Computed values

Calculations on the gas-phase ion-pair formation e⁻ + CoCp → Co⁺ + Cp⁻ + e⁻ with B2GP-PLYP-D3(BJ)//ωB97X-D3(BJ) (remark: not checked against measurements) yield a thermochemical threshold energy at 0 K of 8.57 eV.
With CCSD(T)//ωB97X-D3(BJ), we obtain for the gas-phase dissociative ionization e⁻ + SiEt2Cl → SiEtCl + C2H5⁺ + 2 e⁻ (remark: not checked against measurements) a thermochemical threshold energy at 0 K of 10.31 eV.
With ωB97M-V//ωB97X-D3(BJ), we obtain for CF₃CO₂⁻ formation through loss of neutral CF₃CO in DEA to gaseous (CF₃CO)₂O (parent molecule: trifluoroacetic anhydride) (remark: not checked against measurements) a thermochemical threshold energy at 0 K of -0.52 eV.
With CCSD(T)//ωB97X-D3(BJ), we obtain for the gas-phase dissociative electron attachment e⁻ + GaH2(SMe) → GaH2 + SMe⁻ (remark: not checked against measurements) a thermochemical threshold energy at 0 K of 1.78 eV.
Calculations on dissociative electron attachment to gas-phase SnF₄(OH₂) yielding F⁻ and SnF₃(OH₂) with r2SCAN-D4//ωB97X-D3(BJ) (remark: not checked against measurements) yield a thermochemical threshold energy at 0 K of 1.37 eV.
With r2SCAN-D4//ωB97X-D3(BJ), we obtain for the gas-phase dissociative electron attachment e⁻ + ZnMe(NC4H8) → ZnMe⁻ + NC4H8 (ligand: pyrrolidino) (remark: not checked against measurements) a thermochemical threshold energy at 0 K of 1.97 eV.
With r2SCAN-D4//ωB97X-D3(BJ), we obtain for the gas-phase dissociative electron attachment e⁻ + GeMe2Cl → GeMe2 + Cl⁻ (remark: not checked against measurements; a structure keeps a stray imaginary mode) a thermochemical threshold energy at 0 K of -0.21 eV.
Calculations on the gas-phase dissociative ionization e⁻ + Zn(NHMe)2 → Zn(NHMe) + NHMe⁺ (rearranged) + 2 e⁻ with B2GP-PLYP-D3(BJ)//ωB97X-D3(BJ) (remark: not checked against measurements) yield a thermochemical threshold energy at 0 K of 9.20 eV.